Simulation summary

[PBEsol] cobalt pentlandite (Co9S8), -0.75% biaxial strain in the (110) plane: density of states within about 0.4 eV of the Fermi energy = 0.389 states/eV per atom, strain-induced change in total energy = 1.315 meV/atom, avg. in-plane stress (+ = tension) = -2.044 GPa
[rev-vdW-DF2] SnPb3Se2Te2 in Pm: average volume per atom = 31.9 Å³/atom
[LDA] Al5Co2MnPtCu in Pm, no. 6 (remark: doubtful: it includes the strain energy of another functional's geometry): formation enthalpy = -0.55 eV/atom
[PBEsol] SnGeSi4 in Cm, no. 8, +2.4% uniaxial strain along [100]: density of states within about 0.4 eV of the Fermi energy = 0.054 states/eV per atom
[Tersoff (force field)] wurtzite GaAs, -2.4% uniaxial strain along [1-100], other dimensions held: lowest optical phonon frequency at Γ (imaginary shown as negative) = 92.85 cm^-1
[PBE+D4] nantokite (CuCl), +1% uniaxial strain along [001]: strain-induced change in total energy = 0.094 meV/atom, uniaxial stress σ (positive in tension) = 0.123 GPa
[PBEsol] Ti2HgC2 in P4mm, no. 99: density of states within about 0.2 eV of the Fermi energy = 0.291 states/eV per atom
[PBEsol] ordered MgSe0.25Te0.75 in Cm, no. 8, +1.5% biaxial strain in the (001) plane: theoretical Eg^dir = 2.051 eV
[PBEsol] GaAl2N3 in Cmc21: hole eff. mass (directional harmonic avg.) = 0.670 m_e
[r2SCAN+rVV10] TaTeSe, atomically thin sheet, +2.4% uniaxial strain in its plane, at right angles to a shortest lattice vector: density of states within about 0.2 eV of the Fermi energy = 0.854 states/eV per atom, strain-induced change in total energy = 5.345 meV/atom, 2D uniaxial stress σ (positive in tension) = 2.027 N/m
[r2SCAN] InAuO in P4/mmm, no. 123 (remark: doubtful: it relaxed to a cell whose proportions differ from the given one's by over 8%): single-crystal elastic constant C44 = -9.28 GPa
[PBE] AsSbSTe2, atomically thin sheet, +2% biaxial strain in its plane: theoretical Eg^dir = 0.921 eV